Calculated properties

Q: What does r2SCAN+rVV10 give for Ba3Ga2Sb4 (#12)?
A: The resistivity times mean free path along worst axis is 235 ×10⁻¹⁶ Ω m².

Q: What does r2SCAN+rVV10 give for C9H7N7 (#7)?
A: The energy above hull is 274 meV/atom, the cohesive energy is 5.09 eV/atom and the density is 1.65 g/cm³.

Task: estimate the DFT (r2SCAN) result for Mg5ZnGa (#123).
Answer: reflectance (450 nm) 80 %, reflectance (550 nm) 79 %, reflectance (633 nm) 82 % and reflectance (650 nm) 82 %

Task: estimate the DFT (r2SCAN) result for Sc2IrAgGa4 (Amm2).
Answer: states at the Fermi level per eV per atom of its element (Sc 3d) 0.72, states at the Fermi level per eV per atom of its element (Ir 5d) 0.40, states at the Fermi level per eV per atom of its element (Ag 4d) 0.060, states at the Fermi level per eV per atom of its element (Ga 4s) 0.022 and states at the Fermi level per eV per atom of its element (Ga 4p) 0.24

Q: What does r2SCAN+rVV10 give for AuSb2 (#164)?
A: The unscreened plasma energy of free electrons is 8.83 eV, the least unscreened plasma energy over polarisations is 8.57 eV, the lowest plasmon is 15.92 eV, the plasmonic quality −ε1/ε2 at 633 nm is 1.9, the sunlight absorbed by an opaque piece is 14 % and the daylight through a 10 nm film is 14 %.

Task: estimate the DFT (r2SCAN) result for Fe2RuGa (#123).
Answer: mean Bader charge (Fe) 0.28 e, mean Bader charge (Ru) -0.67 e and mean Bader charge (Ga) 0.12 e

Task: estimate the DFT (r2SCAN) result for LaMo2Ge2C (P4/mmm).
Answer: nearest neighbours (Mo–C) 2.13 Å, nearest neighbours (Ge–Ge) 2.51 Å and nearest neighbours (La–C) 2.81 Å

Q: What does r2SCAN+rVV10 give for RbLiPuBr5 (#15)?
A: The volume is 35.0 Å³ per atom.

Q: What does DFT (r2SCAN) give for Gd4N2S3 (#12)?
A: The hole mass (at 10° from the normal to the ab plane) is 0.43 m_e, the hole mass (along b) is 1.5 m_e and the hole mass (at 10° from a) is 4.3 m_e.

Task: estimate the r2SCAN+rVV10 result for Cs2Pd3Te4 (#69).
Answer: formation energy -0.75 eV per atom

Q: What does r2SCAN+rVV10 give for C18H21O6P (P1)?
A: The electron mass (at 11° from [1−11]) is 12 m_e and the electron mass (at 12° from [11−1]) is 20 m_e.

Q: What does hybrid DFT (HSE06) give for Ce2YSc3P6 (#12)?
A: The sizes of the largest moments within atomic spheres (Ce) is 0.97 μB.

Task: estimate the DFT (r2SCAN) result for Hf2PdZn (P4/mmm).
Answer: nearest neighbours (Hf–Zn) 2.85 Å and nearest neighbours (Hf–Pd) 2.86 Å

Q: What does r2SCAN+rVV10 give for NaCl-type GdAs?
A: The shear modulus is 55.9 GPa, the Young's modulus is 136 GPa, the Poisson ratio is 0.22, the density is 7.65 g/cm³, the hydrostatic bulk modulus is 80.3 GPa and the universal anisotropy index is 0.67.

Q: What does r2SCAN+rVV10 give for TlMo3Te3 (#176) (remark: metallic, and in good metals electrons carry most of the heat)?
A: The bulk over shear modulus is 1.72, the longitudinal sound speed is 3.09 km/s, the transverse sound speed is 1.77 km/s, the mean sound speed is 1.96 km/s, the Debye temperature is 198 K and the minimum lattice thermal conductivity is 0.42 W/(m K).

Q: What does DFT (r2SCAN) give for BaMgInGa2 (#119)?
A: The colour CIELAB (L*) is 78, the colour CIELAB (a*) is 1, the colour CIELAB (b*) is -4 and the colour CIELAB (C*) is 4.